First-principles data

Crystal, Symmetry, Case, Method, Remark, Result
MgNi6As4, P-6m2, -, LAK, doubtful: it includes the strain energy of another functional's geometry, formation energy -0.22 eV atom⁻¹
SrCaSi2N2, P21/m, -, PBEsol, -, formation energy -0.84 eV atom⁻¹
CoGaGe, F-43m, "(110) surface, 11.8 Å film", BEEF-vdW, -, WF 4.78 eV
La3NiIn5, P31m, "point defect Tl_In (9-fold site), 1/15 substitution", HSE06, -, electronic density of states near the Fermi level (within about 0.4 eV) 0.381 states/eV per atom
Ca6AuZn5, Cmmm, "(010)-oriented surface, 15.3 Å thick", r2SCAN, -, mean NN distance 3.069 Å; film thickness measured between the outermost atomic centers 13.02 Å; minimum interatomic distance 3.040 Å
Ni5GeS2, I4/mmm, -, HISS, -, electronic density of states near the Fermi level (within about 0.2 eV) 0.389 states/eV per atom
Sr2Rh3PtGa4, P-4m2, -, PBEsol, -, electronic density of states near the Fermi level (within about 0.4 eV) 0.421 states/eV per atom
Mg2Nb2O7, C2/m, "(010)-oriented surface, 4.4 Å thick", HSE06, -, ionization energy 7.58 eV
KTl4Br5, Immm, "point defect Cl_Br (site 1 of 3), 1/15 substitution", LDA, -, energy of substitution -0.17 eV
Mg4Zn3, P63/m, -, r2SCAN+D3(BJ)-ATM, -, atomic volume 17.7 Å³/atom
SnCl2, C2/m, "atomically thin sheet, 2 monolayers", r2SCAN+rVV10, -, directional harmonic mean hole mass ⟨1/mh*⟩⁻¹ 1.716 m_e
RuNiCu2Al4, Amm2, "point defect Cd_Al (site 1 of 2), 1/16 substitution", BEEF-vdW, doubtful: it includes the strain energy of another functional's geometry, energy of substitution 1.52 eV
ordered Hf0.5Zr0.5Cr2, F-43m, "point defect Mo_Cr, 1/16 substitution", r2SCAN, -, energy of substitution -0.32 eV
SrCa2Ga2, P4/mbm, "(100) surface, 12.3 Å film", BLYP, -, WF 1.20 eV
LaAuS2, Pbcm, "point defect Zr_La, 1/8 substitution", r2SCAN, -, calculated width of the largest electronic gap close to EF 1.265 eV; calculated gap between the highest occupied and lowest unoccupied levels 0.000 eV
TiPd2In, P63/mmc, "(10-10) surface, 11.4 Å film", optPBE-vdW, -, electronic density of states near the Fermi level (within about 0.2 eV) 0.776 states/eV per atom